Task: estimate the DFT (r2SCAN) result for AlZn<sub>2</sub>PSe<sub>2</sub> [Cmc2<sub>1</sub>].
Answer: electronic permittivity by r2SCAN 6.63

Task: estimate the DFT (r2SCAN) result for K2HgCl4 [Pbam].
Answer: electronic permittivity by r2SCAN 2.89